DFT results

Calculations on CuZrSi2 in #129 with r2SCAN yield a volume of 15.5 Å³/atom.